Computed values

crystal & system & functional & remark & formation energy E$_f$ at the most favorable site for OH with two neighboring trapped electrons at charge -1 [eV] \\
\hline
hydrogen interstitial in low-density a-InGaZnO$_4$ with a density of 4.75 g cm⁻³ & 168-atom sample no. 6, Fermi level at the conduction band minimum, against ½H2 & HSE06 hybrid DFT & a learned potential made the glass; not checked against measurements; includes a lasting rearrangement of the glass & -0.69 \\
H interstitial in amorphous In-Ga-Zn-O (In:Ga:Zn = 4:1:1) & 174-atom sample no. 2, Fermi level at the conduction band minimum, against ½H2 & HSE06 (relaxed in HSE06) & a learned potential made the glass; not checked against measurements; includes a lasting rearrangement of the glass & 0.28 \\